Calculated properties

| compound | system | method | remark | principal ¹¹B hyperfine coupling constant of smallest magnitude [MHz] | principal ¹¹B hyperfine coupling constant with the second-largest absolute value [MHz] | ¹¹B principal hyperfine component A$_{zz}$ (largest in magnitude) [MHz] | core spin-polarisation contribution to the ¹¹B Fermi contact term [MHz] |
|---|---|---|---|---|---|---|---|
| c-boron nitride | B monovacancy complexed with the H interstitial, charge +1, spin 3/2, about C3v symmetry, nucleus: B with 4 N at 1.53 to 1.57 Å, 1.53 Å from the atom with the most spin, mean of 3 alike | hybrid DFT (HSE06) | a state with opposed spins is lower; not HSE06's ground state; in a test radical the isotropic part was over 25% off the all-electron value | -5.30 | -8.09 | -9.01 | 0.51 |
| gallium(III) arsenide (GaAs) | substitutional B impurity at the Ga site complexed with the H interstitial, charge 0, spin 1/2, about C3v symmetry, nucleus: B with 1 H at 1.23 Å and 3 As at 2.12 Å, part of the defect, 3.25 Å from the atom with the most spin | hybrid DFT (HSE06) | in a test radical the isotropic part was over 25% off the all-electron value | 87.1 | 87.1 | 122 | -12.8 |
| 4H-silicon carbide | substitutional As impurity at the Si site complexed with a substitutional B impurity at the C site, 4H polytype, charge +1, spin 1/2, on the quasi-cubic site of C and the quasi-cubic site of Si, about C1 symmetry, nucleus: B with 3 Si at 1.93 to 2.00 Å and 1 As at 1.94 Å, part of the defect and with the most spin | hybrid DFT (HSE06) | probably depends on the cell's size; in a test radical the isotropic part was over 25% off the all-electron value | -11.5 | -11.9 | 52.5 | -28.2 |